Simulation summary

Crystal; Space group; Case; Method; Remark; Result
LiSc2O3H; Immm; -; r2SCAN; -; formation energy per atom -2.65 eV per atom
Ba4Tl3InBi2As2; Cm; -; PBEsol; -; V/N 35.6 Å^3/atom
NbP2; C2/m; -; r2SCAN; without LO-TO splitting; highest optical phonon frequency at Γ 439 1/cm
RhAsSe; P213; at 20 GPa; r2SCAN+D3(BJ); -; "lowest zone-center optical phonon frequency (negative if imaginary) 138.8 1/cm; direction-averaged optical dielectric constant 16.75; isotropically averaged refractive index n(λ → ∞) 4.093; optical birefringence (extraordinary minus ordinary) 0.000"
LaZnPO; R-3m; -1.5% uniaxial strain along [11-20]; PBEsol; -; lowest zone-center optical phonon frequency (negative if imaginary) 70.39 1/cm
V3Mo3Ge2Si; P-62m; -; HSE06; -; density of states within about 0.2 eV of the Fermi energy 0.256 states/eV per atom
NiSe; R-3m; on the lattice of NiTe; BEEF-vdW; without LO-TO splitting; highest optical phonon frequency at Γ 261 1/cm
Hf5Ni3; P4/mmm; -; r2SCAN; -; "density of states within about 0.2 eV of the Fermi energy 0.791 states/eV per atom; Hill shear modulus 49.36 GPa; modulus of elasticity (Hill average) 132.8 GPa; C11 236.8 GPa; C12 93.00 GPa; C13 109.5 GPa"
NiVP2; P63/mmc; -; LDA; -; density of states within about 0.2 eV of the Fermi energy 0.514 states/eV per atom
6H-SiC; P63mc; -; HSE06; -; lowest zone-center optical phonon frequency (negative if imaginary) 146.4 1/cm
CaLaNiCu; Amm2; -4.5% uniaxial strain along [001]; r2SCAN; -; V/N 22.9 Å^3/atom
Ni3Si; I4/mmm; -; LDA; -; "density of states within about 0.2 eV of the Fermi energy 0.615 states/eV per atom; average Fermi velocity 3.759 10⁵ m/s"